Computed values

According to HSE06, cubic CaLaAuGa (space group F-43m) has a density of states within about 0.2 eV of the Fermi level of 0.510 states/eV per atom, a mean Fermi velocity of 5.928 10⁵ m/s, a shear modulus (Hill average) of 23.66 GPa, a Young's modulus (Hill average) of 62.05 GPa, an elastic constant C11 of 74.54 GPa and an elastic constant C12 of 44.94 GPa.

At the LDA level, orthorhombic NbWMoC3 (space group Amm2) shows a density of states within about 0.2 eV of the Fermi level of 0.505 states/eV per atom.

At the OFR2 level, hexagonal MoPd5 (space group P-62m) shows a density of states within about 0.2 eV of the Fermi level of 0.983 states/eV per atom.

At the BEEF-vdW level, hexagonal YRuAl (space group P-6m2) (using the YRuGa cell parameters) shows a density of states within about 0.2 eV of the Fermi level of 0.679 states/eV per atom and a mean Fermi velocity of 4.679 10⁵ m/s.

At the PBEsol level, tetragonal YFe2Ga2C (space group P4/mmm) ((001) plane strained biaxially by +3%, remaining dimensions unchanged) shows a density of states within about 0.2 eV of the Fermi level of 0.775 states/eV per atom, an energy relative to the unstrained cell of 32.47 meV/atom and a mean in-plane stress, positive in tension of 12.02 GPa.

At the PBEsol level, orthorhombic Ta5Pb (space group Cmmm) shows a density of states within about 0.2 eV of the Fermi level of 0.729 states/eV per atom, a shear modulus (Hill average) of 65.13 GPa, a Young's modulus (Hill average) of 175.2 GPa, a Poisson's ratio (Hill average) of 0.345, a longitudinal speed of sound in a polycrystal of 4.062 km/s and a transverse speed of sound in a polycrystal of 1.975 km/s.

At the HSE06 level, tetragonal Mo8Pd (space group I4/mmm) shows a density of states within about 0.2 eV of the Fermi level of 0.689 states/eV per atom.

At the r²SCAN level, trigonal barium silicide (space group P-3m1) (-0.75% isotropic strain within the (10-10) plane) shows a density of states within about 0.2 eV of the Fermi level of 0.297 states/eV per atom, a mean Fermi velocity of 5.700 10⁵ m/s, an energy relative to the unstrained cell of 1.017 meV/atom and a mean in-plane stress, positive in tension of -0.742 GPa.

According to PBEsol, tetragonal TiRuIrSn (space group I-4m2) has a density of states within about 0.2 eV of the Fermi level of 0.311 states/eV per atom, a mean Fermi velocity of 5.951 10⁵ m/s, a shear modulus (Hill average) of 98.23 GPa, a Young's modulus (Hill average) of 258.1 GPa, an elastic constant C11 of 327.8 GPa and an elastic constant C12 of 182.8 GPa.

At the r²SCAN level, tetragonal tantalum diantimonide (TaSb2) (space group P4/nmm) (using the HfSb2 cell parameters) shows a density of states within about 0.2 eV of the Fermi level of 0.538 states/eV per atom, a Drude plasma energy (mean over directions) of 3.866 eV, a Drude plasma energy (in the basal plane) of 4.346 eV, a Drude plasma energy (along c) of 2.657 eV, a resistivity times mean free path, ρλ (mean over directions) of 18.24 10⁻¹⁶ Ω m² and a resistivity times mean free path, ρλ (in the basal plane) of 14.84 10⁻¹⁶ Ω m².

According to optB88-vdW, tetragonal LaSc2Zn (space group P4/mmm) has a density of states within about 0.2 eV of the Fermi level of 1.330 states/eV per atom.

At the PBEsol+SOC level, tetragonal ReInAl2 (space group I4/mmm) (using the MnInAl2 cell parameters) shows a density of states within about 0.2 eV of the Fermi level of 0.589 states/eV per atom.

At the MS2 level, tetragonal CaCuGeSi2 (space group I4mm) shows a density of states within about 0.2 eV of the Fermi level of 0.196 states/eV per atom.

According to HSE06, cubic ErCu4Zn (space group F-43m) has a density of states within about 0.2 eV of the Fermi level of 0.370 states/eV per atom, a spin polarisation near the Fermi level of -0.43 % and a largest spin moment on one atom of 3.022 μB.

According to MS-PBEl, cubic MnCoNiMg (space group F-43m) has a density of states within about 0.2 eV of the Fermi level of 0.772 states/eV per atom, a mean Fermi velocity of 2.418 10⁵ m/s, a spin polarisation near the Fermi level of -18.70 % and a largest spin moment on one atom of 3.335 μB.

At the SCAN level, rhombohedral YPdAu4 (space group R3m) shows a density of states within about 0.2 eV of the Fermi level of 0.461 states/eV per atom.

At the LDA level, cubic In3Au4Sn (space group Im-3m) shows a density of states within about 0.2 eV of the Fermi level of 0.382 states/eV per atom.

At the r2SCAN+SOC level, hexagonal ordered Sn0.25Si0.75 (space group P-6m2) shows a density of states within about 0.2 eV of the Fermi level of 0.094 states/eV per atom.

At the r²SCAN level, tetragonal NbRh2Hg (space group I4/mmm) (-2% isotropic strain within the (001) plane) shows a density of states within about 0.2 eV of the Fermi level of 0.404 states/eV per atom, a mean Fermi velocity of 6.091 10⁵ m/s, an energy relative to the unstrained cell of 9.394 meV/atom and a mean in-plane stress, positive in tension of -4.844 GPa.

At the HSE06 level, TiPd2Zn3 (space group P4mm) shows a density of states within about 0.2 eV of the Fermi level of 0.338 states/eV per atom, a spin polarisation near the Fermi level of 19.49 % and a largest spin moment on one atom of 0.801 μB.

According to AM05, tetragonal SrLiO2 (space group P4/mmm) has a density of states within about 0.2 eV of the Fermi level of 0.854 states/eV per atom, a mean Fermi velocity of 2.373 10⁵ m/s, a Drude plasma energy (mean over directions) of 3.687 eV, a Drude plasma energy (in the basal plane) of 4.487 eV, a resistivity times mean free path, ρλ (mean over directions) of 10.78 10⁻¹⁶ Ω m² and a resistivity times mean free path, ρλ (in the basal plane) of 7.392 10⁻¹⁶ Ω m².

At the rev-vdW-DF2 level, BaCaMo2N2 (space group P-4m2) shows a density of states within about 0.2 eV of the Fermi level of 0.366 states/eV per atom.

According to HSE12, beta-LiAl (space group Fd-3m) (+2.25% biaxial strain in the (110) plane, other dimensions held) (remark: doubtful: the k-mesh, or the interpolation on it, may be too coarse) has a density of states within about 0.2 eV of the Fermi level of 0.109 states/eV per atom.

According to r²SCAN, orthorhombic YZrCu2 (space group Amm2) (using the YZrPd2 cell parameters) has a density of states within about 0.2 eV of the Fermi level of 0.935 states/eV per atom, a mean Fermi velocity of 2.236 10⁵ m/s, a Drude plasma energy (mean over directions) of 2.692 eV and a resistivity times mean free path, ρλ (mean over directions) of 19.31 10⁻¹⁶ Ω m².

At the r2SCAN+SOC level, tetragonal SrCuPb (space group I41md) shows a density of states within about 0.2 eV of the Fermi level of 0.462 states/eV per atom.

At the mBEEF level, orthorhombic ordered Sn0.5Ge0.25Si0.25 (space group Pmm2) (at 2 gigapascals) shows a density of states within about 0.2 eV of the Fermi level of 0.024 states/eV per atom.

At the LDA level, Mo2GaC MAX phase (space group P63/mmc) (-2% uniaxial strain along [1-100]) shows a density of states within about 0.2 eV of the Fermi level of 0.560 states/eV per atom.

At the LDA level, Zr3TiSi4 (space group Pm) shows a density of states within about 0.2 eV of the Fermi level of 0.273 states/eV per atom.

At the r²SCAN level, RhNiAs (space group F-43m) shows a density of states within about 0.2 eV of the Fermi level of 0.595 states/eV per atom, a mean Fermi velocity of 4.204 10⁵ m/s, a Drude plasma energy (mean over directions) of 5.227 eV and a resistivity times mean free path, ρλ (mean over directions) of 11.30 10⁻¹⁶ Ω m².

According to r2SCAN+rVV10+SOC, 1T-TiTe2 (space group P-3m1) has a density of states within about 0.2 eV of the Fermi level of 0.444 states/eV per atom and a mean Fermi velocity of 3.822 10⁵ m/s.

At the HSE06 level, TiRuNiAl (space group P4mm) (on the lattice of TiRuRhAl) shows a density of states within about 0.2 eV of the Fermi level of 0.301 states/eV per atom and a mean Fermi velocity of 5.998 10⁵ m/s.

According to LDA, Y2Cu2Te (space group P-6m2) has a density of states within about 0.2 eV of the Fermi level of 0.611 states/eV per atom.